[HSE06 hybrid DFT] NbTaAl (space group Imma, orthorhombic): formation energy from the elements = -0.15 eV atom⁻¹
[r2SCAN meta-GGA] AgAl3 (space group C2/c), on the lattice of CuAl3: resistivity ρ at 300 K = 5.6 uOhm cm